Computed values

Q: What does SevenNet-0 (machine-learned potential) give for a B substitutional on Be in Be1 Te4 Zn3 (P3m1) (on 1 of 4 sublattice sites)?
A: The substitution energy is 2.02 eV.

Task: estimate the WC result for a W substitutional on Hf in tetragonal SrHfO$_3$ (I4/mcm) (on 1 of 6 sublattice sites) (remark: doubtful: it includes the strain energy of another functional's geometry).
Answer: substitution energy 5.66 eV

Q: What does PET-OMat-S+D3(BJ) (machine-learned potential) give for an Al substitutional on Ga in Ag1 Cd2 Ga1 Se4 (I$\bar{4}$2m) (on 1 of 5 sublattice sites)?
A: The substitution energy is -0.67 eV.

Task: estimate the r2SCAN result for a Nb substitutional on U in Ni2 U1 (P6$_3$/mmc) (on 1 of 12 sublattice sites) (remark: doubtful).
Answer: substitution energy 0.44 eV

Q: What does HSE06 give for Se substituting for S (site 2 of 3) in Cd3Zn4S3Te4 (R3m) (1 in 9) (remark: doubtful: it includes the strain energy of another functional's geometry)?
A: The substitution energy is 0.00 eV.

Task: estimate the r2SCAN+SOC result for a Sn substitutional on Bi in Bi2 Pd3 S2 (I2$_1$3) (on 1 of 8 sublattice sites) (remark: doubtful: it includes the strain energy of another functional's geometry).
Answer: substitution energy -0.20 eV

Task: estimate the PBEsol result for a Se substitutional on I (site 2 of 3) in Ge3 I5 La6 (P$\bar{1}$) (on 1 of 10 sublattice sites).
Answer: substitution energy 0.33 eV

Q: What does HSE06 give for a Pd substitutional on Hf in rock salt HfN (on 1 of 16 sublattice sites) (remark: doubtful)?
A: The substitution energy is 3.70 eV.

Task: estimate the vdW-DF2 result for an As substitutional on N (site 3 of 4) in Al1 N8 Sc7 (P2/m) (on 1 of 16 sublattice sites) (remark: doubtful: it includes the strain energy of another functional's geometry).
Answer: substitution energy 4.63 eV

Task: estimate the r2SCAN+D3(BJ) result for Te on a lattice site (site 3 of 4) in I (C2) (on 1 of 24 sublattice sites).
Answer: substitution energy 0.70 eV

Q: What does r2SCAN give for a N substitutional on O in Ba2 Ge2 O1 Y2 (I4/mmm) (on 1 of 5 sublattice sites)?
A: The substitution energy is 3.09 eV.

Q: What does r2SCAN give for Pb substituting for Sn in NbMoSn4 (I4/mcm) (1 in 16)?
A: The substitution energy is 0.48 eV.

Task: estimate the LDA result for a Ge substitutional on Bi in Bi1 Ga2 Sb1 (P$\bar{4}$m2) (on 1 of 8 sublattice sites) (remark: doubtful: it includes the strain energy of another functional's geometry).
Answer: substitution energy -0.07 eV

Q: What does r2SCAN give for Br substituting for S (next to 1 Cd and 3 Hg) in MgCdHg3S5 (R3m) (1 in 20) (remark: doubtful)?
A: The substitution energy is 0.14 eV.

Q: What does r2SCAN give for Sr substituting for Rb in RbBaBr3 (Pmmn) (1 in 6)?
A: The substitution energy is 0.59 eV.

Task: estimate the WC result for B substituting for Zn in Zn3Ga2Se6 (R3) (1 in 9) (remark: doubtful: it includes the strain energy of another functional's geometry).
Answer: substitution energy 2.53 eV

Q: What does r2SCAN+SOC give for K substituting for Ba in BaYB12 (Fm-3m) (1 in 4)?
A: The substitution energy is 1.56 eV.

Task: estimate the PBEsol result for Sc substituting for Ti in TiRhCu4 (F-43m) (1 in 4).
Answer: substitution energy -0.50 eV

Q: What does SOGGA give for a Cr substitutional on Mn in B4 Mn1 Ta1 (P6/mmm) (on 1 of 8 sublattice sites) (remark: doubtful: it includes the strain energy of another functional's geometry)?
A: The substitution energy is -0.17 eV.

Task: estimate the PBEsol result for a Se substitutional on Cl (site 1 of 2) in Cl6 K1 Na2 Y1 (R3) (on 1 of 18 sublattice sites).
Answer: substitution energy 3.23 eV

Task: estimate the MACE-MPA-0 (machine-learned potential) result for a Cu substitutional on Mn in Ga1 Mn1 Rh2 (Fm$\bar{3}$m) (on 1 of 8 sublattice sites).
Answer: substitution energy 0.53 eV

Task: estimate the LDA result for a Ni substitutional on Si in Al3 Fe2 Si1 (Fd$\bar{3}$m) (on 1 of 4 sublattice sites) (remark: doubtful: it includes the strain energy of another functional's geometry).
Answer: substitution energy 1.18 eV

Task: estimate the r2SCAN+rVV10 result for a Ru substitutional on Fe in Fe1 Pt1 Sb2 Zr2 (I$\bar{4}$2d) (on 1 of 4 sublattice sites).
Answer: substitution energy -1.09 eV

Task: estimate the HSE06 result for a Sc substitutional on Zr (next to 2 N and 2 Ru) in N2 Ru1 Zr4 (Cmcm) (on 1 of 16 sublattice sites).
Answer: substitution energy 0.24 eV

Task: estimate the optPBE-vdW result for a Rh substitutional on Ge in L12 Ni$_3$Ge (on 1 of 8 sublattice sites) (remark: doubtful: it includes the strain energy of another functional's geometry).
Answer: substitution energy 1.78 eV

Task: estimate the LAK result for a Pt substitutional on Cd in As2 Cd1 (I4$_1$22) (on 1 of 8 sublattice sites) (remark: doubtful: it includes the strain energy of another functional's geometry).
Answer: substitution energy 0.76 eV

Q: What does HSE06 give for Nb substituting for W in Y2WO6 (P42/mnm) (1 in 4) (remark: doubtful: it includes the strain energy of another functional's geometry)?
A: The substitution energy is 0.41 eV.

Q: What does PBEsol give for N substituting for Ge (site 1 of 2) in Ge3Si5 (I-42m) (1 in 12)?
A: The substitution energy is 1.12 eV.

Task: estimate the PBEsol result for a Cu substitutional on Pd in In1 Pd4 Sr1 (F$\bar{4}$3m) (on 1 of 16 sublattice sites).
Answer: substitution energy 0.27 eV

Task: estimate the vdW-DF3-opt2 result for Te substituting for Se in PtBi2Se (R-3m) (1 in 7).
Answer: substitution energy 0.33 eV

Q: What does HSE06 give for In substituting for Hg in Na3HgF6 (R3) (1 in 4) (remark: doubtful: it includes the strain energy of another functional's geometry)?
A: The substitution energy is -7.30 eV.

Task: estimate the HSE06+D3(BJ) result for a Sb substitutional on Sn (site 4 of 4) in S6 Se1 Sn4 Te1 (P3m1) (on 1 of 16 sublattice sites).
Answer: substitution energy 1.31 eV